We ran DFT-PBEsol on MoSn2O6 (P42/mnm, No. 136) (remark: doubtful: two programs disagree under PBEsol) and found that its extinction coefficient at 589 nm is 0.667.
We ran M05 on C6H16I2N2Pd (C2/c) and found that its calculated smallest direct gap is 3.532 eV.
We ran GAM on CuAlSe2 (R3m, No. 160) (remark: doubtful: it includes the strain energy of another functional's geometry) and found that its energy of formation is -0.1 eV/atom.
When SrAt2 (P-3m1, No. 164) is calculated with MVS, the mean electron mass is 0.66 m_e.
We ran DFT-PBEsol on Co2VSi2 (I4/mmm, No. 139) (remark: without LO-TO splitting) and found that its top optical phonon is 590 cm-1.
We ran rev-vdW-DF2 on BiNS2F6 (Cmmm, No. 65) (remark: doubtful: two programs disagree under rev-vdW-DF2) and found that its hole mass (harmonic mean over directions) is 1.997 m_e.
When Mn2Fe5Pd3 (P2/m, No. 10) is calculated with DFT (r2SCAN), the net moment is 2.3 μB/atom.
When WTa2Al8 (C2/m, No. 12) (under uniaxial strain of -3% in the [001] direction) is calculated with AM05, the density of states within about 0.4 eV of the Fermi level is 0.394 states/eV per atom.
We ran DFT (r2SCAN) on BaSrLi2P2 (P-3m1, No. 164) and found that its density is 3.498 g/cm³, its mean distance to the nearest neighbour is 2.805 Å, its lattice constant a is 4.439 Å, its lattice constant c is 8.367 Å and its mean distance from the Li site to its 3 nearest neighbours is 2.564 Å.
When K4NaLiB2P4 (Cm, No. 8) (at a pressure of 2 GPa) is calculated with DFT (r2SCAN), the mean electron mass is 0.93 m_e.
We ran BLYP on K2Ag (P6/mmm, No. 191) and found that its density of states within about 0.2 eV of the Fermi level is 0.390 states/eV per atom and its mean Fermi velocity is 6.739 10⁵ m/s.
We ran DFT-PBEsol on NaSrRhF6 (P312) and found that its energy of formation is -2.6 eV/atom.
When Eu2H3I (P-3m1) is calculated with hybrid DFT (HSE06) (remark: without LO-TO splitting), the top optical phonon is 971 cm-1.
We ran SOGGA on ZrCu2Sn (P63/mmc, No. 194) (biaxial ε_∥ = -1.2%, (0001) plane) and found that its volume is 16 Å³/atom.
When LiLaNiSi (F-43m) is calculated with DFT-PBEsol, the lowest optical phonon at the zone centre (negative if imaginary) is 106.3 cm⁻¹.
We ran PET-MAD-S 1.6 (machine-learned potential) on NbW2Al5 (P4/mmm, No. 123) and found that its volume is 15 Å³/atom.
When C6H4BCl3N2Se (C2/m, No. 12) (at a pressure of 4.5 GPa) is calculated with DFT (LDA), the hole mass (harmonic mean over directions) is 1.462 m_e.
We ran DFT-PBEsol on LaMnSbO6 (P312, No. 149) (at a pressure of 6 GPa) and found that its lattice constant a is 5.080 Å, its lattice constant c is 5.070 Å, its density is 6.032 g/cm³, its mean distance to the nearest neighbour is 1.953 Å, its shortest distance from Mn to its first shell of neighbours is 1.886 Å and its longest distance from Mn to its first shell of neighbours is 1.886 Å.
We ran HSE06+D3(BJ) on 1T-SiTe2 and found that its volume is 25 Å³/atom.
We ran hybrid DFT (HSE06) on chalcopyrite ZnSnP2 (biaxial ε_∥ = +2%, (001) plane) and found that its volume is 23 Å³/atom.
When ZnAl2O4 spinel (Fd-3m, No. 227) is calculated with DFT-PBEsol, the calculated band gap is 3.9 eV.
We ran SevenNet-l3i5 (machine-learned potential) on BaSc2B2O7 (Cmcm, No. 63) (remark: without LO-TO splitting) and found that its top optical phonon is 1300 cm-1.
We ran N12-SX on Cd4Hf3SnO12 (P-1, No. 2) and found that its onset of strong absorption (10 per μm) is 5.071 eV, its reflectance at 589 nm is 11.77 %, its refractive index at 589 nm is 2.045, its extinction coefficient at 589 nm is 0.000, its refractive index at 193 nm is 2.508 and its extinction coefficient at 193 nm is 0.435.
When In4Pd6SnPb (C2/m, No. 12) is calculated with HISS, the calculated band gap is 0.0 eV.